[Boltzmann equation in PET-MAD, on a structure that the potential relaxed and DFT didn't] trigonal SiO₂ (P3₂21), temperature: 300: share of the lattice thermal conductivity that is tunnelling between modes at 300 K by the Boltzmann equation in a learned potential = 5.19 %, share of the heat-carrying phonons' scattering that is by four-phonon collisions at 300 K by the Boltzmann equation in a learned potential = 15.6 %, free path beyond which half of the heat is carried at 300 K by the Boltzmann equation in a learned potential = 10.6 nm, lattice thermal conductivity along a at 300 K by the Boltzmann equation in a learned potential = 5.02 W/(m K), lattice thermal conductivity along b at 300 K by the Boltzmann equation in a learned potential = 5.02 W/(m K), lattice thermal conductivity along c at 300 K by the Boltzmann equation in a learned potential = 10.36 W/(m K); vs expt.: SiO2 (hexagonal): thermal conductivity = 13 W/(m K) (along c, 298 K); SiO2 (quartz, P3121): thermal conductivity = 7.243 W/(m K) (single crystal, in the basal plane, 273 K)
[Boltzmann equation in PET-OMat, on a structure that the potential relaxed and DFT didn't] monoclinic NiPbNa₂O₄ (C2/c), temperature: 300: share of the lattice thermal conductivity that is tunnelling between modes at 300 K by the Boltzmann equation in a learned potential = 17.13 %, share of the heat-carrying phonons' scattering that is by four-phonon collisions at 300 K by the Boltzmann equation in a learned potential = 4.3 %, free path beyond which half of the heat is carried at 300 K by the Boltzmann equation in a learned potential = 67.7 nm, lattice thermal conductivity along a at 300 K by the Boltzmann equation in a learned potential = 2.92 W/(m K), lattice thermal conductivity along b at 300 K by the Boltzmann equation in a learned potential = 3.28 W/(m K), lattice thermal conductivity along c at 300 K by the Boltzmann equation in a learned potential = 2.97 W/(m K)
[Boltzmann equation in PET-OMat, on a structure that the potential relaxed and DFT didn't] orthorhombic VOF (Pnma), temperature: 300: share of the lattice thermal conductivity that is tunnelling between modes at 300 K by the Boltzmann equation in a learned potential = 4.78 %, share of the heat-carrying phonons' scattering that is by four-phonon collisions at 300 K by the Boltzmann equation in a learned potential = 5.4 %, free path beyond which half of the heat is carried at 300 K by the Boltzmann equation in a learned potential = 21.3 nm, lattice thermal conductivity along a at 300 K by the Boltzmann equation in a learned potential = 6.05 W/(m K), lattice thermal conductivity along b at 300 K by the Boltzmann equation in a learned potential = 19.58 W/(m K), lattice thermal conductivity along c at 300 K by the Boltzmann equation in a learned potential = 5.65 W/(m K)
[Boltzmann equation in PET-MAD, on a structure that the potential relaxed and DFT didn't] BeAl2S4 (I-42m), temperature: 300, grain: 20: share of the lattice thermal conductivity that is tunnelling between modes at 300 K by the Boltzmann equation in a learned potential = 0.37 %, share of the heat-carrying phonons' scattering that is by four-phonon collisions at 300 K by the Boltzmann equation in a learned potential = 4.3 %, free path beyond which half of the heat is carried at 300 K by the Boltzmann equation in a learned potential = 138.5 nm, lattice thermal conductivity along a at 300 K by the Boltzmann equation in a learned potential = 28.10 W/(m K), lattice thermal conductivity along b at 300 K by the Boltzmann equation in a learned potential = 28.10 W/(m K), lattice thermal conductivity along c at 300 K by the Boltzmann equation in a learned potential = 28.87 W/(m K)
[Boltzmann equation in PET-MAD, on a structure that the potential relaxed and DFT didn't] Al2GeS (I-42d), temperature: 300: share of the lattice thermal conductivity that is tunnelling between modes at 300 K by the Boltzmann equation in a learned potential = 1.00 %, share of the heat-carrying phonons' scattering that is by four-phonon collisions at 300 K by the Boltzmann equation in a learned potential = 11.0 %, free path beyond which half of the heat is carried at 300 K by the Boltzmann equation in a learned potential = 183.6 nm, lattice thermal conductivity along a at 300 K by the Boltzmann equation in a learned potential = 17.20 W/(m K), lattice thermal conductivity along b at 300 K by the Boltzmann equation in a learned potential = 17.20 W/(m K), lattice thermal conductivity along c at 300 K by the Boltzmann equation in a learned potential = 16.40 W/(m K)
[Boltzmann equation in PET-MAD, on a structure that the potential relaxed and DFT didn't] trigonal Ba₅Ge₂W₂O₁₅ (P3̄m1), temperature: 300: share of the lattice thermal conductivity that is tunnelling between modes at 300 K by the Boltzmann equation in a learned potential = 28.06 %, share of the heat-carrying phonons' scattering that is by four-phonon collisions at 300 K by the Boltzmann equation in a learned potential = 5.9 %, free path beyond which half of the heat is carried at 300 K by the Boltzmann equation in a learned potential = 15.2 nm, lattice thermal conductivity along a at 300 K by the Boltzmann equation in a learned potential = 2.39 W/(m K), lattice thermal conductivity along b at 300 K by the Boltzmann equation in a learned potential = 2.39 W/(m K), lattice thermal conductivity along c at 300 K by the Boltzmann equation in a learned potential = 1.44 W/(m K)
[Boltzmann equation in PET-MAD, on a structure that the potential relaxed and DFT didn't] tetragonal TaZn₂N₃ (I4̄m2), temperature: 300: share of the lattice thermal conductivity that is tunnelling between modes at 300 K by the Boltzmann equation in a learned potential = 2.35 %, share of the heat-carrying phonons' scattering that is by four-phonon collisions at 300 K by the Boltzmann equation in a learned potential = 15.5 %, free path beyond which half of the heat is carried at 300 K by the Boltzmann equation in a learned potential = 17.6 nm, lattice thermal conductivity along a at 300 K by the Boltzmann equation in a learned potential = 8.92 W/(m K), lattice thermal conductivity along b at 300 K by the Boltzmann equation in a learned potential = 8.92 W/(m K), lattice thermal conductivity along c at 300 K by the Boltzmann equation in a learned potential = 2.55 W/(m K)
[Boltzmann equation in PET-MAD, on a structure that the potential relaxed and DFT didn't] monoclinic Pt₃Mg₂O₈ (C2/m), temperature: 300: share of the lattice thermal conductivity that is tunnelling between modes at 300 K by the Boltzmann equation in a learned potential = 0.81 %, share of the heat-carrying phonons' scattering that is by four-phonon collisions at 300 K by the Boltzmann equation in a learned potential = 3.7 %, free path beyond which half of the heat is carried at 300 K by the Boltzmann equation in a learned potential = 108.2 nm, lattice thermal conductivity along a at 300 K by the Boltzmann equation in a learned potential = 9.77 W/(m K), lattice thermal conductivity along b at 300 K by the Boltzmann equation in a learned potential = 30.13 W/(m K), lattice thermal conductivity along c at 300 K by the Boltzmann equation in a learned potential = 37.10 W/(m K)
[Boltzmann equation in PET-MAD, on a structure that the potential relaxed and DFT didn't] orthorhombic CuCsO (Cmcm), temperature: 300: share of the lattice thermal conductivity that is tunnelling between modes at 300 K by the Boltzmann equation in a learned potential = 11.83 %, share of the heat-carrying phonons' scattering that is by four-phonon collisions at 300 K by the Boltzmann equation in a learned potential = 19.3 %, free path beyond which half of the heat is carried at 300 K by the Boltzmann equation in a learned potential = 2.7 nm, lattice thermal conductivity along a at 300 K by the Boltzmann equation in a learned potential = 0.72 W/(m K), lattice thermal conductivity along b at 300 K by the Boltzmann equation in a learned potential = 0.51 W/(m K), lattice thermal conductivity along c at 300 K by the Boltzmann equation in a learned potential = 1.90 W/(m K)
[Boltzmann equation in PET-MAD, on a structure that the potential relaxed and DFT didn't] cubic HfBa₆O₈ (Fm3̄m), temperature: 300: share of the lattice thermal conductivity that is tunnelling between modes at 300 K by the Boltzmann equation in a learned potential = 26.32 %, share of the heat-carrying phonons' scattering that is by four-phonon collisions at 300 K by the Boltzmann equation in a learned potential = 8.5 %, free path beyond which half of the heat is carried at 300 K by the Boltzmann equation in a learned potential = 3.5 nm, lattice thermal conductivity along a at 300 K by the Boltzmann equation in a learned potential = 1.63 W/(m K), lattice thermal conductivity along b at 300 K by the Boltzmann equation in a learned potential = 1.63 W/(m K), lattice thermal conductivity along c at 300 K by the Boltzmann equation in a learned potential = 1.63 W/(m K)
[Boltzmann equation in PET-OMat, on a structure that the potential relaxed and DFT didn't] rhombohedral W₆Cs₂Br₃Cl₁₁ (R3), temperature: 300: share of the lattice thermal conductivity that is tunnelling between modes at 300 K by the Boltzmann equation in a learned potential = 79.28 %, share of the heat-carrying phonons' scattering that is by four-phonon collisions at 300 K by the Boltzmann equation in a learned potential = 12.7 %, free path beyond which half of the heat is carried at 300 K by the Boltzmann equation in a learned potential = 4.4 nm, lattice thermal conductivity along a at 300 K by the Boltzmann equation in a learned potential = 0.17 W/(m K), lattice thermal conductivity along b at 300 K by the Boltzmann equation in a learned potential = 0.17 W/(m K), lattice thermal conductivity along c at 300 K by the Boltzmann equation in a learned potential = 0.16 W/(m K)
[Boltzmann equation in PET-MAD, on a structure that the potential relaxed and DFT didn't] trigonal Ga₃ZnKP₄ (P3m1), temperature: 300: share of the lattice thermal conductivity that is tunnelling between modes at 300 K by the Boltzmann equation in a learned potential = 0.84 %, share of the heat-carrying phonons' scattering that is by four-phonon collisions at 300 K by the Boltzmann equation in a learned potential = 9.8 %, free path beyond which half of the heat is carried at 300 K by the Boltzmann equation in a learned potential = 45.0 nm, lattice thermal conductivity along a at 300 K by the Boltzmann equation in a learned potential = 15.35 W/(m K), lattice thermal conductivity along b at 300 K by the Boltzmann equation in a learned potential = 15.35 W/(m K), lattice thermal conductivity along c at 300 K by the Boltzmann equation in a learned potential = 2.55 W/(m K)